Computed values

| Crystal | Space group | Functional | Result |
|---|---|---|---|
| BaLaAuSe3 (barium lanthanum gold selenide) | Cmcm | r²SCAN+rVV10 | electric field gradient V_zz at Au -9.52 ×10²¹ V/m²; Au-site field-gradient asymmetry parameter 0.78; Au NQCC (absolute value) 126 MHz; position of the highest-frequency peak in the gold NQR spectrum 69.0 MHz |
| CsRbOsF6 (cesium rubidium osmium fluoride) | P312 | r2SCAN meta-GGA | electric field gradient V_zz at Os 46.0 ×10²¹ V/m²; Os-site field-gradient asymmetry parameter 0.12; Os NQCC (absolute value) 957 MHz; position of the highest-frequency peak in the osmium NQR spectrum 480 MHz |
| BaHgO2 (barium mercury oxide) | P6322 | r2SCAN meta-GGA | electric field gradient V_zz at Hg -75.1 ×10²¹ V/m²; Hg-site field-gradient asymmetry parameter 0.03; Hg NQCC (absolute value) 702 MHz; position of the highest-frequency peak in the mercury NQR spectrum 351 MHz |
| intermetallic Hf3Mo2Pt | P-3m1 | r2SCAN meta-GGA | electric field gradient V_zz at Pt -1.11 ×10²¹ V/m²; Pt-site field-gradient asymmetry parameter 0.00 |
| intermetallic Pd5PtAl2 | Pbam | r2SCAN meta-GGA | electric field gradient V_zz at Pt -10.8 ×10²¹ V/m²; Pt-site field-gradient asymmetry parameter 0.17; Al-site field-gradient asymmetry parameter 0.05 |
| intermetallic Zr2Cu3AuAl2 | P3m1 | r2SCAN meta-GGA | electric field gradient V_zz at Au -4.17 ×10²¹ V/m²; Au-site field-gradient asymmetry parameter 0.00; Au NQCC (absolute value) 55.2 MHz; position of the highest-frequency peak in the gold NQR spectrum 27.6 MHz |
| intermetallic Ag2AuSn | I-4m2 | r2SCAN meta-GGA | electric field gradient V_zz at Au 2.38 ×10²¹ V/m²; Au-site field-gradient asymmetry parameter 0.00; Au NQCC (absolute value) 31.5 MHz; position of the highest-frequency peak in the gold NQR spectrum 15.8 MHz |
| La5PtTe4 (lanthanum platinum telluride) | I4/mmm | r²SCAN+rVV10 | electric field gradient V_zz at Pt 50.8 ×10²¹ V/m²; Pt-site field-gradient asymmetry parameter 0.00 |
| UPtGe (uranium platinum germanide) | Imm2 | r2SCAN meta-GGA | electric field gradient V_zz at Pt 25.7 ×10²¹ V/m²; Pt-site field-gradient asymmetry parameter 0.09 |
| YAuSi2 (yttrium gold silicide) | P21/m | r2SCAN meta-GGA | electric field gradient V_zz at Au -16.8 ×10²¹ V/m²; Au-site field-gradient asymmetry parameter 0.82; Au NQCC (absolute value) 222 MHz; position of the highest-frequency peak in the gold NQR spectrum 123 MHz |
| intermetallic BaIr3Ga2 | P6/mmm | r2SCAN meta-GGA | electric field gradient V_zz at Ir -15.2 ×10²¹ V/m²; Ir-site field-gradient asymmetry parameter 0.10 |
| intermetallic Sr2IrPtAl4 | Amm2 | r2SCAN meta-GGA | electric field gradient V_zz at Ir 23.3 ×10²¹ V/m²; Ir-site field-gradient asymmetry parameter 0.10; Ir NQCC (absolute value) 460 MHz; position of the highest-frequency peak in the iridium NQR spectrum 231 MHz; electric field gradient V_zz at Pt 21.9 ×10²¹ V/m²; Pt-site field-gradient asymmetry parameter 0.35 |
| intermetallic Ba2Pt2Cu | Immm | r2SCAN meta-GGA | electric field gradient V_zz at Pt 33.9 ×10²¹ V/m²; Pt-site field-gradient asymmetry parameter 0.79 |
| intermetallic ScIrGa4Al | P4/mmm | r2SCAN meta-GGA | electric field gradient V_zz at Ir 5.47 ×10²¹ V/m²; Ir-site field-gradient asymmetry parameter 0.00 |
| intermetallic Y2Pt2Zn | Immm | r2SCAN meta-GGA | electric field gradient V_zz at Pt 34.1 ×10²¹ V/m²; Pt-site field-gradient asymmetry parameter 0.46 |
| intermetallic La5PtAg2 | Pbam | r2SCAN meta-GGA | electric field gradient V_zz at Pt 41.2 ×10²¹ V/m²; Pt-site field-gradient asymmetry parameter 0.16 |